According to GGA-PBE, tetragonal lead hafnate [I4/m] has a density of 8.180 g/cm³, a mean distance to the nearest neighbour of 2.030 Å, a lattice constant a of 13.33 Å, a lattice constant c of 3.966 Å and a mean distance from the Hf site to its 4 nearest neighbours of 2.009 Å.
According to r2SCAN meta-GGA, spinel cadmium aluminate has a density of 5.190 g/cm³, a mean distance to the nearest neighbour of 1.965 Å, a lattice constant a of 8.386 Å and a mean distance from the Cd site to its 4 nearest neighbours of 2.113 Å.
According to GGA-PBE, trigonal GeSi2C3 [P3m1] has a density of 4.096 g/cm³, a mean distance to the nearest neighbour of 1.911 Å, a lattice constant a of 3.156 Å, a lattice constant c of 15.49 Å and a mean distance from the Ge site to its 4 nearest neighbours of 1.970 Å.
According to GGA-PBE, In4PSb3 [Amm2] has a density of 5.250 g/cm³, a mean distance to the nearest neighbour of 2.734 Å, a lattice constant a of 4.570 Å, a lattice constant b of 9.155 Å, a lattice constant c of 12.93 Å and a mean distance from the In site to its 4 nearest neighbours of 2.803 Å.
At the GGA-PBEsol level, L10 NiFe [P4/mmm] shows a density of 8.764 g/cm³, a mean distance to the nearest neighbour of 2.475 Å, a lattice constant a of 2.475 Å, a lattice constant c of 3.542 Å and a mean distance from the Ni site to its 12 nearest neighbours of 2.485 Å. In the lab, it shows a = 2.533, c = 3.582 Å (tetrataenite, X-ray diffraction). In the lab, NiFe (tetrataenite, P4/mmm) shows a density of 8.275 g/cm³ (calculated from cell).
At the GGA-PBEsol level, monoclinic CoMgTe4 [P21/c] shows a density of 6.826 g/cm³, a mean distance to the nearest neighbour of 2.605 Å, a lattice constant a of 6.694 Å, a lattice constant b of 6.548 Å, a lattice constant c of 6.590 Å and a β of the conventional cell of 91.05 °.
At the GGA-PBE level, rhombohedral NbTi2N2 [R3m] shows a density of 6.174 g/cm³, a mean distance to the nearest neighbour of 2.127 Å, a lattice constant a of 3.034 Å, a lattice constant c of 21.93 Å and a mean distance from the Ti site to its first shell of neighbours of 2.126 Å.
At the GGA-PBE level, tetragonal Cu3Mg2O5 [I-4m2] (external pressure of 12 GPa) shows a density of 5.295 g/cm³, a mean distance to the nearest neighbour of 1.940 Å and a mean distance from the Cu site to its 4 nearest neighbours of 1.936 Å.